According to ωB97X-D3(BJ), the reactant-side complex (gas-phase ligand exchange, CuI + SiH2Cl2 → CuH + SiHCl2I) (spin singlet) has a r(Si–I) for the bond made in the reaction of 4.47 Å and a Si-I Mayer bond order (bond formed by the reaction) of 0.02.

According to ωB97X-D3(BJ), the gas-phase protolysis SiH(N(CH3)2)3 + HI → SiI(N(CH3)2)3 + H2 has a Si-I distance (new bond, first product) of 2.49 Å, a Mayer bond order of the new Si-I bond in the first product of 1.04, a Hirshfeld charge q(Si) in the first product of 0.42 e, a H–H bond distance (new bond, second product) of 0.76 Å and a Mayer bond order of the new H-H bond in the second product of 1.00.

According to ωB97X-V, the activated complex through which MoI4 and SiH2Cl2 exchange ligands in the gas phase to form MoHI3 and SiHCl2I (along the triplet reaction path) has a r(Si–I) for the bond being formed of 2.76 Å and a Mayer bond index for the forming Si-I bond of 0.65.